| Crystal | Space group | Functional | Result |
|---|---|---|---|
| InCuIrHf | F-43m, no. 216 | r2SCAN | electrons per atom (filled shells, Hf 5d) 3.1; band centre from the Fermi level (filled shells, Hf 5d) -2.89 eV; electrons per atom (filled shells, Ir 5d) 8.1; band centre from the Fermi level (filled shells, Ir 5d) -2.86 eV; electrons per atom (filled shells, Cu 3d) 9.7; band centre from the Fermi level (filled shells, Cu 3d) -3.39 eV |
| Ga₄Cu₃Hf₂ | Cmce, no. 64 | r2SCAN | electrons per atom (filled shells, Hf 5d) 3.2; band centre from the Fermi level (filled shells, Hf 5d) -2.24 eV; electrons per atom (filled shells, Cu 3d) 9.7; band centre from the Fermi level (filled shells, Cu 3d) -3.70 eV; electrons per atom (filled shells, Ga 4s) 1.1; band centre from the Fermi level (filled shells, Ga 4s) -7.03 eV |
| Sn₂Al₃ZnY₃ | P-62m, no. 189 | r2SCAN | electrons per atom (filled shells, Sn 5s) 1.2; band centre from the Fermi level (filled shells, Sn 5s) -8.03 eV; electrons per atom (filled shells, Sn 5p) 3.0; band centre from the Fermi level (filled shells, Sn 5p) -2.82 eV |
| Y5Rh2Bi | I4/mcm | r2SCAN | electrons per atom (filled shells, Bi 6p) 3.9; band centre from the Fermi level (filled shells, Bi 6p) -3.03 eV |
| Ga₂Ti₅Si₂ | Cmce, no. 64 | r2SCAN | electrons per atom (filled shells, Si 3p) 3.1; band centre from the Fermi level (filled shells, Si 3p) -3.30 eV |
| InBa₂AsSe₅ | Cmc2₁, no. 36 | r2SCAN+rVV10 | electrons per atom (filled shells, Ba 5p) 6.0; band centre from the valence band top (filled shells, Ba 5p) -12.37 eV; electrons per atom (filled shells, In 5s) 1.0; band centre from the valence band top (filled shells, In 5s) -5.90 eV; electrons per atom (filled shells, In 5p) 1.6; electrons per atom (filled shells, As 4s) 1.9 |
| C₁₄H₆N₂O₄ | P-1, no. 2 | r2SCAN+rVV10 | electrons per atom (filled shells, N 2p) 3.7; band centre from the valence band top (filled shells, N 2p) -5.68 eV |
| La₂SiO₇C | P-1, no. 2 | r2SCAN | electrons per atom (filled shells, La 5d) 1.1; band centre from the valence band top (filled shells, La 5d) -3.11 eV; electrons per atom (filled shells, La 4f) 0.2; band centre from the valence band top (filled shells, La 4f) -2.02 eV; electrons per atom (filled shells, Si 3p) 0.9; band centre from the valence band top (filled shells, Si 3p) -3.80 eV |